Calculated properties

α-cristobalite SiO$_2$(101) surface with a single-silanol density of 4.9 nm⁻², reaction O-TaCl4* + H2O → O-TaCl3(OH)* + HCl (co-reactant's ligand exchange; following O-H* + TaCl5 → O-TaCl4* + HCl; the grafted Ta is bonded to one O and one OH of the surface), 1.63 nm² cell
functional: transition-state theory on rev-vdW-DF2//r2SCAN+rVV10
remark: r2SCAN+rVV10 missed its lab check on barriers; a lower path may exist; the products lie above the transition state
log10 of the rate of crossing the barrier in s⁻¹ (from the gas at 1 Torr, per free site, 300 °C): 4.8
log10 of the rate of crossing the barrier in s⁻¹ (from the gas at 1 Torr, per free site, 400 °C): 4.5
log10 of the rate constant of crossing the barrier in s⁻¹ (from the adsorbed state, 100 °C): 2.4
log10 of the rate constant of crossing the barrier in s⁻¹ (from the adsorbed state, 200 °C): 4.7
log10 of the rate constant of crossing the barrier in s⁻¹ (from the adsorbed state, 300 °C): 6.2
log10 of the rate constant of crossing the barrier in s⁻¹ (from the adsorbed state, 400 °C): 7.2

Si(111):H with one H per top Si, etch step (*Si)3SiCl + Cl2(g) → (*Si)2SiCl2 + *SiCl (Cl2 breaking the Si-Si back bond), 1.15 nm² cell
functional: transition-state theory on HSE06-D3(BJ)//r2SCAN+rVV10 with a ωB97M-V cluster correction
remark: r2SCAN+rVV10 missed its lab check on barriers; a lower path may exist
log10 of the rate of crossing the barrier in s⁻¹ (from the gas at 1 Torr, per free site, 25 °C): -19.5
log10 of the rate of crossing the barrier in s⁻¹ (from the gas at 1 Torr, per free site, 250 °C): -10.1
log10 of the rate of crossing the barrier in s⁻¹ (from the gas at 1 Torr, per free site, 600 °C): -4.9
log10 of the rate constant of crossing the barrier in s⁻¹ (from the adsorbed state, 25 °C): -13.1
log10 of the rate constant of crossing the barrier in s⁻¹ (from the adsorbed state, 250 °C): -2.3